Computed values

[HSE06-D3(BJ)//r2SCAN+rVV10 with a CCSD(T) cluster correction] α-cristobalite SiO2(101) with 4.9 single silanols per nm², reaction O-H* + GeF4 → O-GeF3* + HF (first ligand exchange), 1.63 nm² cell (remark: r2SCAN+rVV10 missed its lab check on barriers; the saddle covers only part of the step): E_act (adsorbed reactants → TS) = 0.57 eV, TS energy relative to isolated reactants = 0.10 eV, effective barrier with desorption included (largest climb from any state to a later one along the reaction path) = 0.57 eV